YTh3 (C2/m) was studied in DFT (r2SCAN) (remark: 65% if the elements aren't told apart), where its share of the equilibrium shape on its main form of face equals 35 %.
Within DFT (r2SCAN), N4 O3 Si3 Y2 (#4) is found to have a share of the equilibrium shape on its main form of face of 34 % and an elongation of the equilibrium shape of 1.14.